DFT results

## K2TaCl6 (potassium hexachlorotantalate(IV)) [I4/mmm]
r2SCAN results
elongation at peak tensile stress: 28 %
ideal strength in ⟨100⟩ tension: 1.58 GPa

## Mn5B3 [I4/mcm]
r2SCAN results
elongation at peak tensile stress: 20 %
theoretical tensile strength along c: 29.69 GPa

## SnV6O12 [R-3]
r2SCAN+U results
elongation at peak tensile stress: 6 %
theoretical tensile strength along c: 11.9 GPa

## Fe4Co8Ga3Ge [R-3m]
r2SCAN results
elongation at peak tensile stress: 20 %
theoretical tensile strength along c: 26.2 GPa

## ScCu3Ga2 [P63/mmc]
r2SCAN results
elongation at peak tensile stress: 8 %
theoretical tensile strength along c: 9.34 GPa

## DyZnGa [P63/mmc]
r2SCAN results
elongation at peak tensile stress: 12 %
theoretical tensile strength along c: 6.35 GPa

## CaCu3Pt4O12 [Im-3]
r2SCAN results
elongation at peak tensile stress: 8 %
ideal strength in ⟨100⟩ tension: 16.1 GPa

## Cs2CuF6 [I4/mmm]
r2SCAN results
elongation at peak tensile stress: 24 %
ideal strength in ⟨100⟩ tension: 2.69 GPa

## HfMnFe4 [F-43m]
r2SCAN results
elongation at peak tensile stress: 36 %
ideal strength in ⟨100⟩ tension: 26.38 GPa

## Ba3V2O7 [I4/mmm]
r2SCAN+U results
elongation at peak tensile stress: 6 %
theoretical tensile strength along c: 4.80 GPa

## La4Al3O10 [I4/mmm]
r2SCAN results
elongation at peak tensile stress: 16 %
theoretical tensile strength along c: 17.6 GPa

## ScHf3N2 [P-3m1]
r2SCAN results
elongation at peak tensile stress: 16 %
theoretical tensile strength along c: 25.2 GPa

## GaSiO3 [P-31m]
r2SCAN results
elongation at peak tensile stress: 16 %
theoretical tensile strength along c: 20.22 GPa